LDA on r2SCAN+rVV10 geometries gives a free-standing (110) slab of tetragonal (P42/nmc) Hf₀.₅Zr₀.₅O₂ with 2 cation layers ((a, b, c) = (3.6, 3.6, 5.2) Å for indexing, Hf/Zr/Hf/Zr plane sequence, bare slab, symmetry-restricted) (remark: not checked against measurements) a parent bulk phase energy with the monoclinic (P21/c) bulk set to zero of 84.7 meV per cation.

PBEsol + non-self-consistent spin-orbit coupling on rescaled r2SCAN geometries gives WSi₂ in I4/mmm, #139 (remark: not checked against measurements) a bulk ballistic G/A along [110] (T = 300 K) of 0.132 ×10¹⁵ S/m².

r2SCAN + transition-state theory with r2SCAN vibrations predicts that Pd vacancy in PdSi in Pnma (remark: this method missed its lab check on diffusion in compounds) has a log₁₀ of the defect's own diffusivity parallel to b (cm²/s, not multiplied by defect concentration) at 300 °C of -15.6.

transition-state theory on optB88-vdW//r2SCAN+rVV10 predicts that the reaction O-H* + Ru(tmm)(CO)3 → O-Ru(CO)3(tmm·H)* (Ru(tmm)(CO)3 = tricarbonyl(trimethylenemethane)ruthenium) at a full inhibitor layer of tris(dimethylamino)(methyl)silane (bound by SiMe(NMe2)3 + H* → SiC5H15N2* + C2H7N; 0.7 per nm²) on methyl-terminated amorphous SiO₂ with residual OH (2.8 Si-CH₃ and 1.4 OH per nm²), a model of SiOCH (surface cell area 1.45 nm², p = 10 Pa) (remark: not checked against measurements; one patch of a glass that a learned potential made; the slab may have a lower form; with estimated vibrations) has a base-10 logarithm of the unimolecular rate constant from the adsorbed state in s⁻¹ at 250 °C of -3.6.

DFT-r2SCAN gives W in Im-3m, #229 ([110] compression with full transverse and shear relaxation) a strain perpendicular to both the compression axis and [001] at 0.8% axial shortening of 0.3 %, a strain perpendicular to both the compression axis and [001] at 2% axial shortening of 0.7 %, a strain perpendicular to both the compression axis and [001] at 4% axial shortening of 1.4 %, a strain perpendicular to both the compression axis and [001] at 6% axial shortening of 2.0 %, a strain perpendicular to both the compression axis and [001] at 8% axial shortening of 2.7 % and a strain perpendicular to both the compression axis and [001] at 10% axial shortening of 3.3 %.

LAK gives Zr5Sb3P in P63/mcm (r2SCAN structure) a ρλ along the a axis at constant λ of 23.5 ×10⁻¹⁶ Ω m², a ρλ along the c axis at constant λ of 15.3 ×10⁻¹⁶ Ω m² and a resistivity times electron mean free path (same λ for all states, from the directional mean of the conductivity) of 19.9 ×10⁻¹⁶ Ω m².

rev-vdW-DF2 gives SiCl₃CH₂CHCH₂ on Co/Si-terminated CoSi(100) (remark: this method missed its lab check on binding energies; an adsorbed state has a lower form, perhaps behind a barrier) a G_ads (harmonic), 10 Pa, 200 °C of -0.13 eV, a G_ads (harmonic), 10 Pa, 300 °C of 0.18 eV and a G_ads (harmonic), 10 Pa, 400 °C of 0.48 eV.

optB88-vdW//rev-vdW-DF2 gives atomic H adsorbed on Ru(0001) precovered with 5.9 CH3 per nm² (1.02 nm² cell) (remark: the same calculation in rev-vdW-DF2 missed its lab check on clean surfaces) a H₂(g)-referenced formation energy of -0.55 eV and a ΔΔE_ads vs. clean surface (positive = weaker binding) of 0.00 eV.